DFT results

| crystal | symmetry | system | method | remark | result |
|---|---|---|---|---|---|
| hexagonal Co₃Ir₃Nb₂ | P-6m2 | same cell size and shape as Mo₂Ir₃Co₃ | PBEsol | - | magnetic moment per atom 0.04 μB/atom |
| rhombohedral Ag₃Co₄ | R-3m | -0.75% strain applied along the [11-20] axis | EAM (force field) | - | strain energy per atom 0.357 meV atom⁻¹; uniaxial stress (+ tensile, − compressive) -1.105 GPa |
| tetragonal SnNiEuGe₂ | I4mm | same cell size and shape as CaNiSnGe₂ | PBEsol | - | mean density of states in a window of roughly ±0.2 eV centred on E_F 0.639 states/eV per atom; spin polarization ratio near the Fermi energy 47.68 %; maximum local spin moment 6.526 Bohr magnetons |
| tetragonal Sn₅CuCo₄ | P4/mmm | - | r²SCAN | doubtful | volume per atom 16.2 Å³/atom |
| tetragonal YB₂C₂ | P4/mbm | - | optB88-vdW | - | mean density of states in a window of roughly ±0.2 eV centred on E_F 0.186 states/eV per atom |
| tetragonal AlLiYLa | P4mm | - | LDA | - | mean density of states in a window of roughly ±0.2 eV centred on E_F 0.720 states/eV per atom; average v_F 2.556 10⁵ m/s |
| cubic InGd₃O | Pm-3m | - | BEEF-vdW | - | ΔH_f -1.41 eV per atom |
| monoclinic C₇H₁₁NO₄ | P2₁ | 1 GPa | rVV10 | without LO-TO splitting | highest Γ-point phonon frequency 3465 1/cm |